First-principles data

cubic niobium(III) nitride
functional: LDA
density of states within about 0.2 eV of the Fermi level: 0.440 states/eV per atom
mean Fermi velocity: 8.763 10⁵ m/s

Fe2Co2Ni (R3m)
functional: GGA-PBE
density of states within about 0.2 eV of the Fermi level: 0.949 states/eV per atom
spin polarisation near the Fermi level: -57.40 %
largest spin moment on one atom: 2.546 μB

YHfRu2 (P4/mmm), lattice parameters set to ScHfRu2 values
functional: GGA-PBE
density of states within about 0.2 eV of the Fermi level: 0.357 states/eV per atom
mean Fermi velocity: 7.536 10⁵ m/s

Zr5C2O3 (R-3m), lattice parameters set to Zr5C2N3 values
functional: GGA-PBEsol
density of states within about 0.2 eV of the Fermi level: 0.415 states/eV per atom